Calculated properties

K4Mg2OsTaO6F6 (I4/mmm)
functional: r2SCAN+rVV10
volume: 12.3 Å³ per atom